Relaxed structures from a DFT study of the aqueous cleavage of the Ge-O bond of GeH3-OH by OH⁻; 3 further explicit waters

They can include metastable forms and fragments. Learned potentials proposed many of the starting structures.

The reactants' complex (1 Ge, 11 H and 5 O atoms, charge -1, singlet), relaxed in B3LYP-D4 in a continuum of water:
17
pbc="F F F"
Ge -1.504 -0.005 -1.908
O -0.403 0.162 -0.528
O 0.392 2.58 0.088
O 1.909 -1.001 -0.568
O -1.137 -0.592 1.837
O 1.483 -1.555 2.152
H -2.838 -0.648 -1.45
H -0.861 -0.902 -2.996
H -1.804 1.388 -2.521
H 0.081 1.65 -0.16
H 1.047 2.44 0.788
H 2.561 -0.306 -0.74
H 1.003 -0.531 -0.608
H -1.336 0.216 2.332
H -0.901 -0.276 0.895
H 0.554 -1.229 2.166
H 1.755 -1.391 1.221

The products' complex (1 Ge, 11 H and 5 O atoms, charge -1, singlet), relaxed in B3LYP-D4 in a continuum of water:
17
pbc="F F F"
Ge -1.038 -2.149 0.424
O 2.205 -0.196 0.156
O -0.975 0.938 -1.786
O 1.72 1.729 -1.828
O -0.362 -0.517 0.264
O -0.835 1.186 2.197
H 0.105 -3.196 0.471
H -1.868 -2.256 1.729
H -1.958 -2.464 -0.783
H 2.468 0.158 1.018
H -0.788 0.346 -0.975
H 0.754 1.55 -1.89
H 2.011 1.105 -1.124
H -1.593 1.613 -1.47
H 1.2 -0.363 0.233
H -0.385 1.994 1.911
H -0.659 0.521 1.454

An intermediate (1 Ge, 11 H and 5 O atoms, charge -1, singlet), relaxed in B3LYP-D4 in a continuum of water:
17
pbc="F F F"
Ge -0.032 0.795 1.237
O 1.991 0.543 1.343
O -2.402 -0.42 -1.211
O -2.051 0.956 1
O 2.391 -0.996 -0.749
O 0.061 -1.195 -2.314
H -0.254 -0.726 1.319
H 0.216 1.504 -0.107
H -0.055 1.629 2.532
H 2.226 0.068 2.155
H -2.892 -1.215 -0.957
H -2.315 0.118 -0.358
H -2.302 1.884 0.87
H 3.062 -0.561 -1.296
H 2.289 -0.404 0.064
H 0.815 -1.079 -1.693
H -0.747 -0.9 -1.837
